First-principles data

Within MACE-MPA-0 (machine-learned potential), CoMn₃B₂ (Fmm2) is found to have a volume of 8.6 Å³/atom.
Within r2SCAN+D3(BJ), HfZrPtSe3STe2 (Cm) is found to have a mean distance from Hf to its 6 nearest neighbours of 2.759 Å and a mean distance from Zr to its 6 nearest neighbours of 2.748 Å.
GaBNAs (P6̄m2) (0.5 GPa) was studied in rev-vdW-DF2 (remark: without LO-TO splitting), where its highest zone-center phonon equals 911 cm-1.
Ag₂Ga₂SSe₃ (C2) was studied in PBEsol, where its formation energy equals -0.44 eV/atom.
Within SCAN, TaIrCu2 (I4/mmm) is found to have a computed band gap of 0.00 eV.
Cd₃Hg₂STe₄ (R3m) was studied in Stillinger-Weber (force field), where its elastic constant C44 equals 17.79 GPa, its Poisson's ratio (Hill average) equals 0.312, its longitudinal speed of sound in a polycrystal equals 3.293 km/s, its transverse speed of sound in a polycrystal equals 1.720 km/s and its elastic Debye temperature equals 180.6 K.
Within r2SCAN+D4, AuPSeS (P1) (remark: doubtful: it includes the strain energy of another functional's geometry) is found to have an energy of mixing from AuPS2 and AuPSe2 in the Pm structure of 0.887 meV/atom.
Nb3Rh2Pt (P4/mmm) was studied in HSE06, where its computed band gap equals 0.00 eV.
Within HSE06, IrRhCdIn (F4̄3m) is found to have a formation energy of -0.27 eV/atom.
Sr4BaS5 (I4/mmm) was studied in WC, where its computed band gap equals 2.25 eV.
Within PBEsol, HfPt₂Cu (I4/mmm) is found to have a resistivity times mean free path, ρλ (mean over directions) of 13.08 10⁻¹⁶ Ω m², a resistivity times mean free path, ρλ (in the basal plane) of 17.90 10⁻¹⁶ Ω m², a resistivity times mean free path, ρλ (along c) of 8.499 10⁻¹⁶ Ω m², a Poisson's ratio (Hill average) of 0.327, a longitudinal speed of sound in a polycrystal of 4.431 km/s and a transverse speed of sound in a polycrystal of 2.246 km/s.
Within PBEsol, CdSn₄S₅ (I4) (remark: without LO-TO splitting) is found to have a highest zone-center phonon of 215 cm-1.